Calculated properties

CCSD(T)//ωB97X-D3(BJ) run on reaction RuF2(OH)(g) + e⁻ → RuF2⁺(g) + OH(g) + 2e⁻ (remark: not checked against measurements) finished: reaction threshold energy from thermochemistry at 0 K = 12.89 eV
HSE06 hybrid DFT run on monoclinic Ga2O3, Ga-site vacancy complexed with Ge substituting for Ga (VGa–GeGa), charge -1, spin 1/2, on the Ga site with 4 O at a mean 1.84 Å and the Ga site with 4 O at a mean 1.84 Å, about Cs symmetry, nucleus: Ga with 4 O at 1.83 to 1.87 Å, 4.14 Å from the atom with the most spin, mean of 2 alike (remark: this charge is never the stable one; the isotropic part lacks core polarization) finished: ⁶⁹Ga principal hyperfine coupling constant (smallest in magnitude) = -4.07 MHz, ⁶⁹Ga A-tensor eigenvalue of intermediate magnitude = -5.98 MHz, ⁶⁹Ga principal hyperfine coupling constant (largest in magnitude) = -6.53 MHz
HSE06 hybrid DFT run on alpha-GaN, interstitial H complexed with Fe substituting for Ga (H_{i}–Fe_{Ga}), charge +1, spin 5/2, about C3v symmetry, nucleus: N with 1 Fe at 1.91 Å and 3 Ga at 1.95 to 1.99 Å, 1.91 Å from the atom with the most spin, mean of 3 alike finished: isotropic ¹⁴N hfcc = 4.04 MHz, nitrogen-14 anisotropic hyperfine parameter (A∥ − a)/2 = 0.80 MHz, quadrupolar coupling constant C_Q for nitrogen-14 = -0.87 MHz, η_Q = 0.75, N↑ − N↓ in the atom's Voronoi cell = 0.199 electrons, N_s↑ − N_s↓ in the atom's PAW sphere = 0.008 electrons
PBEsol (partly with r2SCAN force constants) + T-matrix and Boltzmann transport run on cubic GaP, vanadium substituting for Ga, neutral defect with 2 unpaired electrons, concentration 1 × 10²⁰ cm⁻³ (remark: the same calculation in r2SCAN missed its lab check; leaves out scattering by the defect's spin or reorientation; from a small supercell, whose images affect the defect strongly) finished: phononic thermal conductivity k_ph at 200 K = 83.2 W/mK, phononic thermal conductivity k_ph at 400 K = 43.5 W/mK, phononic thermal conductivity k_ph at 600 K = 29.0 W/mK
RPBE//rev-vdW-DF2 run on reaction MoCp2* → Mo(Cp)* + (Cp)* on Mo(321) (remark: the barrier may be too low, as DFT didn't follow the whole path) finished: forward barrier E_a,fwd, referenced to the adsorbed reactant = 0.31 eV
r2SCAN meta-GGA run on O interstitial in amorphous InGaZnO4, site hosting a peroxide (O₂²⁻) unit at defect charge 0, one O lying 1.95 and 2.16 Å from two Ga, the other 1.99 Å from Zn and 2.03 Å from Ga, electron chemical potential at the CBM, ½O2 reference state (remark: a learned potential made the glass; not checked against measurements, and a related check on crystals missed; one site in one model) finished: defect formation energy E^f[X^q] for q = 0 = 0.28 eV
optB88-vdW//r2SCAN+rVV10 run on disordered RuO2 layer on Ru(0001), with 3.8 OH per nm² (a model of ruthenium's native oxide), reaction [C2H3O2]* + Hf(NMe2)4 → NMe2* + [C2H3O2]Hf(NMe2)3* (Hf(NMe2)4 = tetrakis(dimethylamido)hafnium) at a full inhibitor layer of acetic acid (bound by AcOH + OH* → C2H3O2* + H2O; 3.8 per nm²), 1.57 nm² of surface per supercell (remark: not checked against measurements; from a constrained structure, not a true saddle; its electronic state is in doubt; one patch of a glass that a learned potential made; other bonds change too) finished: transition-state energy relative to the separated reactants = -1.27 eV
rev-vdW-DF2 run on substitutional P on one Se site with an adjacent Se vacancy on the opposite side of free-standing monolayer 2H-WSe2 (remark: not checked against measurements) finished: formation energy when neutral (from black P and solid Se) = 3.97 eV
r2SCAN+rVV10 run on anatase-type TiO2 containing 2 interstitial H and 1 Ti-site Ba for every 8 formula units, fully optimized lattice, most stable atomic arrangement found (remark: this method missed its lab check; the rutile cell is partly reconstructed; these methods wrongly put other TiO2 phases below rutile) finished: energy with the rutile phase taken as zero = -93.4 meV per formula unit
r2SCAN meta-GGA run on amorphous In-Ga-Zn-O (In:Ga:Zn = 1:3:6), O atom (bonded to 1 In, 2 Ga and 1 Zn; 2.72 Å from the defect) at interstitial H (charge -1; as a hydroxyl; nearest metals Ga at 2.4 Å, Zn at 2.5 Å, Zn at 2.6 Å, Zn at 2.7 Å and Ga at 2.9 Å) (remark: such values missed their lab check; a learned potential made the glass; metals trap two of the electrons, and in HSE06 such forms are almost never as stable as charge +1; includes a lasting rearrangement of the glass) finished: nuclear quadrupole coupling constant C_Q of ¹⁷O = -2.46 MHz, asymmetry parameter η of the electric field gradient tensor = 0.57
B3LYP-D4/C-PCM run on first intermediate in the aqueous cleavage of the Si-Si bond of SiH2(OH)-Si(SiH3)3 (a cluster model of silicon) by HF2⁻, 3 further explicit waters, etchant at 1 mol/L, associative path; at this point: adduct finished: r(Si–Si_leaving) = 2.372 Å, new Si–F bond length = 1.835 Å, angle between the newly bound group and the leaving group at the reaction center = 89 °
rev-vdW-DF2 run on GaCl3 adsorbed on bare RuAl(110), coverage 1.00 per nm², reacted: split into GaCl (on Ru) and 2 × Cl (on Al and Ru), 2 Ga-Cl bonds opened finished: length of the shortest adsorbate-to-surface Ga-Ru bond = 2.41 Å